Task: estimate the r²SCAN result for FeTi₅Sb₂ (I4/mcm, No. 140).
Answer: E_f -0.4 eV per atom

Q: What does r²SCAN give for the (130) surface of ZrPdAs (Pmmn)?
A: The electron work function is 3.3 eV.

Q: What does RPBE give for the (100) surface of kesterite Cu2ZnGeS4 (I-4) (remark: on (100), next to Cu and S)?
A: The E_a(H₂(g) dissociative adsorption, RPBE) is 0.618 eV, the H₂ dissociation TS energy (RPBE) is 0.62 eV and the DFT-RPBE energy of side-by-side H₂ dissociation products is 0.15 eV.

Q: What does r²SCAN give for Au₃RhBa₆(112̄) surface (P2₁/c, No. 14)?
A: The surface energy is 0.5 J/m2.

Q: What does r2SCAN+rVV10 give for GaSc₄Te (P4/nmm, No. 129)?
A: The bulk elastic modulus is 76 GPa.

Q: What does r2SCAN+rVV10 give for GaSc₃O₆ (R3̄, No. 148)?
A: The mass per unit volume is 4.42 g/cm³, the decomposition energy (negative if stable) is 11 meV per atom and the cohesive energy per atom is 6.74 eV per atom.

Task: estimate the r2SCAN+rVV10 result for Y₅Sb₄Se(103) surface (Immm, No. 71).
Answer: surface energy 0.9 J/m2

Q: What does r2SCAN+U give for Mn3Cr(PO4)4 (Pm)?
A: The theoretical E_gap is 1.3 eV.

Q: What does r²SCAN give for AlCo₃Mn₂ (Cmmm, No. 65)?
A: The mean E_vac for a set of vacancies is 1.70 eV.

Task: estimate the r²SCAN result for V₈Ca₇SrO₁₆(131̄) surface (C2, No. 5) (remark: may be polar).
Answer: surface energy 1.2 J/m2

Q: What does the study of a defect (r2SCAN, along one configuration coordinate) give for Mg on Ga's site in GaGeO3 (P-31m)?
A: The full width at half maximum of the defect emission at 300 K is 0.67 eV and the HR factor of the defect is 20.5.

Task: estimate the r²SCAN result for BaIn2O4 (P21/c).
Answer: bulk elastic modulus 125 GPa

Task: estimate the LDA result for D022 Ga₃Ta.
Answer: magnetic moment 0.0 μB/atom

Task: estimate the r2SCAN+rVV10 result for barium triselenide (P4̄2₁m, No. 113).
Answer: G 23 GPa and Young's modulus (Y) 58 GPa

Task: estimate the r²SCAN result for the (100) surface of rock-salt GaTe (Fm-3m).
Answer: surface energy 0.2 J/m2

Task: estimate the a hydrogen-like model (on r2SCAN+rVV10's band mass) result for Si replacing As in luzonite-type GaIn₃As₄ (P4̄3m, No. 215) (remark: a hydrogen-like estimate).
Answer: acceptor ionization energy 0.03 eV and deepest defect energy level (above the VBM or below the CBM, whichever is closer) 0.03 eV

Q: What does r²SCAN give for RhOsSc₂ (Fm3̄m, No. 225)?
A: The E_f is -0.7 eV per atom.

Q: What does r²SCAN give for Co₂₁Ge₂B₆ (Fm3̄m, No. 225)?
A: The formation energy E_f of the most favorable swap defect between two different elements is 0.53 eV.

Task: estimate the r²SCAN result for Pt₅YSi (P4/mmm, No. 123).
Answer: G 77 GPa and Young's modulus (Y) 204 GPa

Task: estimate the band alignment in G0W0 (on r2SCAN's bands) result for the (11-20) surface of ZnInAsSe (R3m).
Answer: ionisation potential of the most stable crystal face from one-shot GW 5.82 eV and G0W0 electron affinity 4.66 eV

When SrSnO3 (Pnma) is measured, the optical gap is 3.88 eV (orthorhombic, powder, UV-Vis reflectance).
Task: estimate the evGW0 result for orthorhombic strontium stannate (Pnma, No. 62).
Answer: theoretical E_gap 4.3 eV

Q: What does r2SCAN+rVV10 give for Mo₃MnSb₄O₄F₃₆ (P1, No. 1)?
A: The bulk elastic modulus is 17 GPa.

Task: estimate the r²SCAN result for Al₄Mo₂Tb (I4/mmm, No. 139).
Answer: G 92 GPa and Young's modulus (Y) 228 GPa

Task: estimate the GGA-PBEsol result for the (010) surface of Y15Ag16SbSe32 (P1).
Answer: surface energy 0.5 J/m2